DFT results

Task: estimate the DFT (PBEsol) result for Al2Ga2NP3 [R3m].
Answer: cell parameter a 3.703 Å, lattice parameter c 36.50 Å, density 3.452 g/cm³, average nearest-neighbor distance 2.207 Å, min. Ga–1NN distance 1.950 Å and largest Ga–ligand distance in the first coordination shell 2.347 Å

Q: What does HSE06 hybrid DFT give for a sheet of Hf3ZrSe4Te4 (+3% biaxial strain in its plane)?
A: The calculated minimum direct energy gap is 0.744 eV.

Task: estimate the PBE+U result for Co3O5Si [Pmn2_1].
Answer: cell parameter a 6.702 Å, b-axis length 4.509 Å and lattice parameter c 6.540 Å

Task: estimate the DFT (PBE) result for FeMnNi6 [Fm-3m].
Answer: total magnetic moment per atom 1.21 Bohr magnetons per atom

Q: What does DFT (PBEsol) give for ordered Ge0.5Si0.5O2 [Cmmm] (+0.8% (001) biaxial strain)?
A: The softest optical mode frequency at q = 0 (negative if unstable) is 184.2 cm-1 and the mean electronic dielectric constant ε_∞ is 3.905.

Q: What does DFT-LDA give for AuC2MnO6 [R-3]?
A: The total magnetic moment per atom is 0.40 Bohr magnetons per atom.

Task: estimate the rev-vdW-DF2 result for RuAsP [Pmn21].
Answer: θ_D from the mean sound velocity 536.6 K

Task: estimate the DFT (PBE) result for BiLaMgSb [P4/nmm].
Answer: atomic volume 29.3 Å³ per atom